Crystal; Symmetry; Method; Incompressibility [GPa]
AlNaSe2; P-3m1; DFT (PBEsol); 51
Al2InBSb4; Amm2; PET-MAD-S 1.6 (machine-learned potential); 54
ZrSnS2Te2; P3m1; rVV10; 32
Ga2BAlN3P; Pm; DFT (PBEsol); 177